Simulation summary

## GaAlS₃ (Cc), uniaxial strain ∥ [001]: +1.5%
DFT-r2SCAN results
softest optical mode frequency at q = 0 (negative if unstable): 83.43 1/cm
mean high-frequency relative permittivity: 4.938
long-wavelength index of refraction (isotropic average): 2.222

## SrV₂PdSe₈ (P3̄)
DFT-r2SCAN results
softest optical mode frequency at q = 0 (negative if unstable): 20.35 1/cm

## Ba₄SSe₃ (R3̄m)
SevenNet-l3i5 (machine-learned potential) results
softest optical mode frequency at q = 0 (negative if unstable): 41.97 1/cm

## FrKTiCl₆ (F4̄3m)
DFT-r2SCAN results
softest optical mode frequency at q = 0 (negative if unstable): 30.42 1/cm
mean high-frequency relative permittivity: 3.050
long-wavelength index of refraction (isotropic average): 1.746
Δn (ne − no): 0.000

## Rh₂CuZn₃ (Cmmm), keeping the Rh₂AgZn₃ lattice
SevenNet-l3i5 (machine-learned potential) results
softest optical mode frequency at q = 0 (negative if unstable): 53.38 1/cm

## Hf2Pt2Se7Te (P3m1), at 2 GPa
r²SCAN+rVV10 results
softest optical mode frequency at q = 0 (negative if unstable): 21.89 1/cm

## β′-MoO₃ (P2₁/c), (001) plane strained biaxially by -1%
DFT-PBEsol results
softest optical mode frequency at q = 0 (negative if unstable): 28.72 1/cm
mean high-frequency relative permittivity: 6.277
long-wavelength index of refraction (isotropic average): 2.505
experiment: unstrained MoO3 (Pnma): electronic permittivity = 5.31, refractive index = 2.3

## Fr₂WOCl₅ (I4mm), (001) plane strained biaxially by +2%
DFT-r2SCAN results
softest optical mode frequency at q = 0 (negative if unstable): 22.03 1/cm

## Pb2Sn2S3Se (R-3m), -3% uniaxial strain along [0001]
DFT-PBEsol results
softest optical mode frequency at q = 0 (negative if unstable): 34.97 1/cm

## ScPt2Si2 (C2/m)
HSE12 results
softest optical mode frequency at q = 0 (negative if unstable): 93.28 1/cm

## SrPdAg₄ (P6̄m2), (101̄0) plane strained biaxially by -3%
DFT-PBEsol results
softest optical mode frequency at q = 0 (negative if unstable): 53.20 1/cm

## FeRuB₂ (Imm2)
MACE-MPA-0 (machine-learned potential) results
softest optical mode frequency at q = 0 (negative if unstable): 179.4 1/cm

## Sr6PbO8 (Fm-3m)
DFT-PBEsol results
softest optical mode frequency at q = 0 (negative if unstable): 71.60 1/cm
mean high-frequency relative permittivity: 3.884
long-wavelength index of refraction (isotropic average): 1.971
Δn (ne − no): 0.000

## BaCa3Zn2 (P4mm)
PET-OMat-S (machine-learned potential) results
softest optical mode frequency at q = 0 (negative if unstable): 41.85 1/cm

## Sr₂CdO₂Br₂ (C2/m)
DFT-r2SCAN results
softest optical mode frequency at q = 0 (negative if unstable): 61.43 1/cm
mean high-frequency relative permittivity: 3.567
long-wavelength index of refraction (isotropic average): 1.889

## CN (Pnnm), (010) plane strained biaxially by -3%
HISS results
softest optical mode frequency at q = 0 (negative if unstable): 366.2 1/cm